DFT results

According to DFT-r2SCAN, In₂GeF₆ (#164) has a density of 4.84 g/cm³.
At the DFT-r2SCAN level, gadolinium dihydride (#225) shows an elastic constant (C11) of 125 GPa, an elastic constant (C12) of 57.6 GPa and an elastic constant (C44) of 67.2 GPa.